With r2SCAN+SOC, we obtain for CaPt2AlSi (space group P4/nmm, No. 129) an electronic density of states near the Fermi level (within about 0.4 eV) of 0.505 states/eV per atom.